Crystal & Case & Functional & Remark & ¹⁷O QCC (C_Q) [MHz] \\
\hline
amorphous mixed oxide of indium, gallium and zinc in the atomic proportions 1:1:2 & O atom (bonded to 1 In and 2 Ga; 3.34 Å from the defect) at an O vacancy holding one H (charge -1; as H on metal; the missing O was bonded to 1 In, 1 Ga and 2 Zn; nearest metals Zn at 1.9 Å, Zn at 1.9 Å, In at 2.5 Å, Ga at 2.9 Å and In at 3.4 Å) & LAK on r²SCAN geometries & such values missed their lab check; a learned potential made the glass; it may ionize in a larger cell; metals trap two of the electrons, and in HSE06 such forms are almost never as stable as charge +1; includes a lasting rearrangement of the glass & 3.89 \\